Computed values

We ran r²SCAN on an O atom (bonded to 3 In and 1 Ga; 3.30 Å from the defect) at interstitial H (charge +1; as a hydroxyl; nearest metals In at 2.6 Å, In at 2.6 Å, In at 3.0 Å, In at 3.4 Å and In at 3.4 Å) in amorphous In-Ga oxide (In:Ga = 1:1) (remark: such values missed their lab check; a learned potential made the glass) and found that its quadrupole coupling C_Q of ¹⁷O is -1.47 MHz and its field-gradient asymmetry η is 0.73.
We ran LAK on r2SCAN geometries on an O atom (neighbours Ga at 1.87 Å (which has 4 O), Ga at 1.87 Å (4 O), In at 2.20 Å (3 O); 3.92 Å from the defect) at an O vacancy holding one H (charge 0; as H on metal; the missing O was bonded to 1 In and 2 Zn; nearest metals Zn at 1.6 Å, Zn at 2.0 Å, In at 2.1 Å, Zn at 3.8 Å and In at 4.0 Å) in amorphous InGaZnO4 of low density (5.24 g/cm³) (remark: not checked against measurements; a learned potential made the glass; it may ionize in a larger cell; this form is never the stable one in HSE06) and found that its isotropic ¹⁷O hyperfine coupling is -114 MHz, its principal ¹⁷O hyperfine value (smallest in size) is -106 MHz, its principal ¹⁷O hyperfine value (middle in size) is -107 MHz and its principal ¹⁷O hyperfine value (largest in size) is -130 MHz.
When Hf on Si's site next to N on O's site in alpha-quartz SiO2 (space group P3221) (charge +1, spin 1, about C1 symmetry) is calculated with PBEsol on HSE06 geometries, the net spin on all the Hf atoms is -0.02 electrons, the net spin on all the N atoms is 1.74 electrons, the net spin on all the O atoms is 0.26 electrons and the net spin on all the Si atoms is 0.02 electrons.
When monolayer penta-PdSe2 (free-standing) containing Si_Se is calculated with r2SCAN+rVV10 + spin-orbit coupling (remark: such values missed their lab check), the transition level above valence band (0/-1) is 1.72 eV, the transition level below conduction band (0/-1) is -0.12 eV and the transition level relative to the vacuum level (0/-1) is -3.88 eV.
We ran binary-encounter-Bethe (BEB) theory on Hartree-Fock orbitals with an ωB97M-V threshold on gaseous Ru(CO)(tBu-dad) (name: carbonyl(1,4-di-tert-butyl-1,4-diazabutadiene)ruthenium) (remark: not checked against measurements; a ground state's spin is unsure) and found that its peak total electron-impact ionization cross section is 37.2 Å² and its electron energy at the peak of the ionization cross section is 78 eV.
When the gas-phase protolysis Hf(N(CH3)2)3Cp + HI → Hf(N(CH3)2)3I + CpH is calculated with transition-state theory with Eckart tunneling on PBE0-D3(BJ)//ωB97X-D3(BJ) (remark: the same calculation in ωB97M-V missed its lab check on rates; a far lower saddle may exist), the log10 of the rate constant in cm³ molecule⁻¹ s⁻¹ (100 °C, high-pressure limit) is -28.5, the log10 of the rate constant in cm³ molecule⁻¹ s⁻¹ (200 °C, high-pressure limit) is -25.4, the log10 of the rate constant in cm³ molecule⁻¹ s⁻¹ (300 °C, high-pressure limit) is -23.4 and the log10 of the rate constant in cm³ molecule⁻¹ s⁻¹ (400 °C, high-pressure limit) is -22.0.
When the nitrogen-nitrogen pair (N_i–N_C) in 4H-SiC (on the hexagonal site of C, net spin 1 μB at charge +1 and 0 μB at charge 0, in a metastable form at charge +1) is calculated with HISS (remark: such values missed their lab check), the emission width at 0 K (electron capture at charge +1) is 0.52 eV.
We ran r2SCAN+rVV10 on F2 adsorbed on aminated monoclinic HfO2(001), with 3.8 bridging NH2 and 3.8 bridging OH per nm² (coverage 0.95 per nm², intact) (remark: the surface is metastable, as it has a lower form; at best metastable, as a reacted form is lower in r2SCAN+rVV10) and found that its shortest nonbonded distance from adsorbate F to surface O is 2.01 Å and its largest change in F-F bond length on adsorption is 0.142 Å.
When C substituting for O together with added F near the amorphous SiO2/amorphous InGaZnO4 interface (structural model 2) (3.7 Å into the amorphous InGaZnO4 from interface 1) is calculated with HSE06 (remark: one site in one model; one charge is only metastable; the glass itself may hold the carrier; includes a wider rearrangement of the stack; an unsure charge correction; this method missed its lab check), the transition level above valence band of amorphous InGaZnO4 (+5/+3) is 2.73 eV and the transition level above valence band of amorphous InGaZnO4 (+3/+1) is 3.11 eV.
We ran r2SCAN molecular dynamics on a recoiling Mg atom in MgO (space group Fm-3m) (bonded to 6 O, 184-atom cell at 0 K, kicked along [-1 -0.88 -0.23], 42° from pointing at a bonded neighbour, on a line that passes 0.6 Å from the Mg atom 2.9 Å ahead, one trajectory after a recoil of 74 eV) and found that its potential energy over the perfect crystal's (at 3.25 fs) is 4.45 eV, its potential energy over the perfect crystal's (at 4.67 fs) is 9.05 eV, its potential energy over the perfect crystal's (at 7.12 fs) is 17.06 eV, its potential energy over the perfect crystal's (at 10.34 fs) is 30.63 eV, its potential energy over the perfect crystal's (at 15.16 fs) is 25.46 eV and its potential energy over the perfect crystal's (at 22.96 fs) is 30.42 eV.
We ran LAK on r2SCAN geometries on an O atom (bonded to 2 Ga and 1 Zn; 3.07 Å from the defect) at interstitial H (charge -1; as a hydroxyl; nearest metals Ga at 2.4 Å, Ga at 2.5 Å, In at 3.1 Å, Ga at 3.3 Å and Ga at 3.3 Å) in amorphous 1:2:1 indium-gallium-zinc oxide (remark: such values missed their lab check; a learned potential made the glass; metals trap two of the electrons, and in HSE06 such forms are almost never as stable as charge +1; includes a lasting rearrangement of the glass) and found that its quadrupole coupling C_Q of ¹⁷O is 3.95 MHz.
We ran one-shot HSE06 on r2SCAN+rVV10 orbitals and geometries on a free-standing rutile (P42/mnm) TiO2(110) slab with 6 cation layers (2×1 cell, bare, doped with 1 N for O and 1 F for O per 38 Å² cell, dopants in the outermost cation layer) (remark: not checked against measurements) and found that its solution energy (taking up HF and NH3 and giving off H2O) is 1.083 eV per N.